VTa₂Si₂ [P4/mbm]
functional: PBEsol+DMFT
largest persistent d-electron local moment in the paramagnet: 0.374 μB
largest unscreened (instantaneous) d-shell local moment: 1.868 μB
quasiparticle mass enhancement: 1.217